Calculated properties

BN in P63mc (wurtzite structure, in tension along [2-1-10], other stresses relaxed) was studied in DFT-r2SCAN (remark: this method missed its lab check; in r2SCAN an instability sets in before the peak), where its ideal tensile strength (ITS, first local maximum in true stress) equals 93.0 GPa and its ideal strength to Young's modulus ratio equals 0.098. Within DFT-PBEsol, cubic vanadium in Im-3m (tensile loading in the [111] direction, uniaxial stress state) (remark: the same calculation in r2SCAN missed its lab check; in r2SCAN an instability sets in before the peak) is found to have an ideal tensile strength (ITS, first local maximum in true stress) of 34.3 GPa. tetragonal niobium trialuminide in I4/mmm (D022 lattice held at a constant hydrostatic pressure of 8 GPa and strained in tension along [100], other stresses relaxed, stress and strain counted from the state at pressure) was studied in DFT-r2SCAN (remark: not checked against measurements; in r2SCAN an instability sets in before the peak), where its ideal tensile strength (ITS, first local maximum in true stress) equals 28.4 GPa and its engineering tensile strain at peak stress equals 15 %. Within DFT-r2SCAN, substitutional Ni at the Σ5(210)[001] symmetric tilt grain boundary in fcc Cu (0.14 nm² of boundary per Ni atom, tensile test along the boundary normal at T = 0 K, in-plane lattice constants held fixed, 30-site bicrystal, shortest in-plane dimension 3.6 Å, boundary separation 12 Å) (remark: not checked against measurements; the boundary hardly binds this guest, so it's unlikely to reach this coverage; usually a few % past an instability) is found to have a maximum normal stress in a first-principles tensile test of 19.0 GPa. Within RPBE, tetragonal zirconium trialuminide in I4/mmm (D0₂₃, [100] uniaxial tensile stress, other stress components relaxed to zero) (remark: the same calculation in r2SCAN missed its lab check; in r2SCAN an instability sets in before the peak) is found to have an ideal tensile strength (ITS, first local maximum in true stress) of 18.8 GPa. tetragonal ruthenium(IV) oxide in P42/mnm (rutile-type, pulled along [110] with all other stress components at zero) was studied in DFT-PBEsol (remark: the same calculation in r2SCAN missed its lab check; in r2SCAN an instability sets in before the peak), where its ideal tensile strength (ITS, first local maximum in true stress) equals 21.3 GPa. cubic platinum dialuminide in Fm-3m (fluorite lattice, [100] tensile loading under constant 8 GPa hydrostatic confinement, all other strains free to relax, stress and strain as increments from the hydrostatic preload) was studied in DFT-PBEsol (remark: not checked against measurements; in r2SCAN an instability sets in before the peak), where its ideal tensile strength (ITS, first local maximum in true stress) equals 46.0 GPa and its engineering tensile strain at peak stress equals 55 %. Within DFT-PBEsol, hexagonal indium nitride in P63mc (wurtzite phase, under uniaxial tensile stress in the [0001] direction) (remark: the same calculation in r2SCAN missed its lab check) is found to have an ideal tensile strength (ITS, first local maximum in true stress) of 24.6 GPa. hexagonal rhenium in P63/mmc (tensile loading in the [0001] direction, uniaxial stress state) was studied in DFT-PBEsol (remark: the same calculation in r2SCAN missed its lab check; in r2SCAN the structure is unstable, or nearly so, even before it's strained; earlier instabilities weren't tested), where its ideal tensile strength (ITS, first local maximum in true stress) equals 58.9 GPa. Within DFT-r2SCAN, an ordered alloy with Mn on 1 of 16 Ru sites in Ru in P63/mmc (neutral Ru15Mn cell of symmetry P-6m2, in tension along [0001], other stresses relaxed) (remark: not checked against measurements; earlier instabilities weren't tested; the pure host has one before its peak) is found to have an ideal tensile strength (ITS, first local maximum in true stress) of 35.0 GPa, an engineering tensile strain at peak stress of 11.2 % and a relative change in theoretical tensile strength σth vs. the pure host of -23.1 %. NbN in Fm-3m (under a constant hydrostatic pressure of 8 GPa, in tension along [111], other stresses relaxed, stress and strain counted from the hydrostatic state) was studied in RPBE (remark: not checked against measurements; in r2SCAN the structure is unstable, or nearly so, even before it's strained; another distortion may set in much earlier; earlier instabilities weren't tested), where its ideal tensile strength (ITS, first local maximum in true stress) equals 99.6 GPa and its engineering tensile strain at peak stress equals 52.5 %. Within DFT-PBEsol, cubic scandium trialuminide in Pm-3m (L1_2 structure, at 2 GPa hydrostatic tension, uniaxial tension along [100], other stresses relaxed, stress and strain measured from the hydrostatically stretched state) (remark: not checked against measurements; in r2SCAN an instability sets in before the peak) is found to have an ideal tensile strength (ITS, first local maximum in true stress) of 16.5 GPa and an engineering tensile strain at peak stress of 27.5 %.